Task: estimate the r²SCAN result for Nb substituting for Rh at the Σ3 (112)[1-10] symmetric tilt grain boundary in CsCl-type RhAl (one solute atom per 0.87 nm²) (remark: not checked against measurements).
Answer: free-surface minus interface segregation energy per solute atom (Rice-Wang, negative = embrittling), with the most stable site on either fracture surface 0.22 eV, change in work of separation per unit area (solute at its most stable site on either fracture surface) 0.04 J/m2 and energy to transfer the solute from a substitutional site in bulk RhAl to its most stable site on either fracture surface -0.74 eV

Task: estimate the r²SCAN result for an As_Ta center in B-Ta2O5 (remark: this charge state isn't settled).
Answer: Bader charge of the As atom in charge state +2 2.88 e

Q: What does detailed balance with unit sticking on r2SCAN+rVV10//rev-vdW-DF2 give for SiH3Br adsorbed on the (010) surface of ScSi with mixed Sc/Si termination (lattice parameters c < a < b) (remark: the same calculation in rev-vdW-DF2 missed its lab check on binding energies; some starts fell apart, so it may be short-lived)?
A: The base-10 logarithm of the desorption rate constant in s⁻¹ at 200 °C is -2.6, the base-10 logarithm of the desorption rate constant in s⁻¹ at 300 °C is 0.7 and the base-10 logarithm of the desorption rate constant in s⁻¹ at 400 °C is 2.9.

Q: What does HSE06 ΔSCF give for a Ga atom (bonded to 3 N at 1.92 to 1.93 Å; 2.0 Å from the defect's centre; 5.9 Å into the GaN from the interface at the Ga face (0001) of GaN) at an N vacancy (charge +1; 6.0 Å into the GaN from the interface at the N face (000-1) of GaN) in a stack of GaN capped with Si3N4 on its polar surfaces (remark: atoms' shifts narrowly missed their lab check; one small model of the interface)?
A: The Ga 2p XPS chemical shift relative to the average binding energy inside defect-free GaN is 0.70 eV.

Q: What does HSE06 on r2SCAN geometries give for an O atom (bonded to 2 Ga and 1 Zn; to 3 Ga and 1 Zn without the defect; 3.37 Å from the defect) at an O vacancy holding one H (charge -1; as H on metal; the missing O was bonded to 1 In, 2 Ga and 1 Zn; nearest metals Ga at 1.7 Å, Zn at 2.1 Å, In at 2.3 Å, Ga at 2.6 Å and Ga at 3.4 Å) in amorphous multicomponent oxide with In, Ga and Zn cations in a mole ratio of 1:4:1 (remark: such values missed their lab check; a learned potential made the glass; metals trap two of the electrons, and in HSE06 such forms are almost never as stable as charge +1; includes a lasting rearrangement of the glass; the sign means little, as η is near 1)?
A: The oxygen-17 quadrupolar coupling C_Q is 3.90 MHz.

Task: estimate the r2SCAN molecular dynamics result for one impact of a neutral 25 eV Kr atom on bare TiN(100) surface (normal incidence, impact parameter 1.08 Å to a topmost N and 1.12 Å to Ti at 0.2 Å below the top, T = 0 K) (remark: not checked against measurements; one trajectory, not a mean).
Answer: kinetic energy of the scattered Kr 7.94 eV, final-to-initial energy ratio of scattered Kr 31.8 %, angle of reflection θr of Kr relative to the normal 5 deg and scattering angle of reflected Kr relative to the incident direction 175 deg

Task: estimate the HSE result for the H_i–Be_Al complex in AlN (charge -1, spin 1/2, about Cs symmetry, nucleus: Al with 4 N at 1.90 to 1.92 Å and 1 H at 2.05 Å, 2.05 Å from the atom with the most spin) (remark: this charge is never the stable one; the isotropic part lacks core polarization).
Answer: ²⁷Al principal hyperfine constant Aii (smallest in magnitude) -9.75 MHz, intermediate-magnitude principal component of A(²⁷Al) -14.6 MHz and aluminum-27 A-tensor principal value with the largest magnitude -14.6 MHz

Task: estimate the rev-vdW-DF2 result for the reaction AlH(Me-amd)* → Al(Me-amd)* + H* on Al-terminated NiAl(100) (Me-amd: N,N'-dimethylacetamidinate) (remark: this method missed its lab check).
Answer: activation barrier relative to the adsorbed reactant 0.76 eV

Task: estimate the r2SCAN+rVV10 result for amorphous Al2O3 with OH (rearranged, 3.6 HF adsorbed per nm²) (cell area 1.11 nm²) (remark: a rebuilt layer, which a real surface needn't reach; from a provisional projection; one patch of a glass that a learned potential made).
Answer: initial mean ICOHP of intact Al–O backbonds, surface Al later bonded to 2 added F -6.08 eV and mean ICOHP per intact Al–O back bond in the modified surface, surface Al carrying 2 added F -5.74 eV

Q: What does r2SCAN+rVV10 give for the reaction Sn-O + HBr → Sn-Br + H-O of one molecule with one Sn-O bond in SnO2 in the amorphous state (single 2.04 Å bond picked for low TS energy, attacked Sn 6-fold coordinated by O, leaving O 3-fold coordinated by Sn with its other bonds at 100° and 121° to this one) (remark: this method missed its lab check on reaction energies; a learned potential made the glass; other bonds change too; the search is unsure in glasses with a metal; the molecule splits at another bond first; the attacked bond doesn't fully break)?
A: The net reaction energy E_rxn (reference: molecule in vacuum and empty glass matrix, negative values favorable) is 0.45 eV.

Q: What does r2SCAN ΔSCF on r2SCAN+rVV10 geometries give for a C atom (bonded to 3 H and Al; one of 2 alike) of intact adsorbed AlMe3 on clean (101) face of TiO2 in the anatase structure (coverage = 0.86/nm2) (remark: not checked against measurements)?
A: The C 1s core-level shift with respect to C bound to 3 H and Al in gaseous TMA is -1.45 eV, the initial-state C 1s binding-energy shift vs. C bound to 3 H and Al in gas-phase trimethylaluminum is -0.29 eV and the final-state relaxation contribution to the C 1s BE shift with respect to the C atom bonded to 3 H and Al in the gas-phase trimethylaluminium molecule is -1.16 eV.

Q: What does r²SCAN give for a near-interface Si vacancy at nitrided SiO2 on the polar faces of 4H-SiC (6.4 Å into the 4H-SiC from interface 2, the C face, (000-1), of 4H-SiC against nitrided SiO2, at a site bonded to 4 C) (remark: one site in one model; the same calculation in HSE06 missed its lab check)?
A: The U_eff (q = -2) is 0.39 eV and the U_eff (q = -3) is 0.45 eV.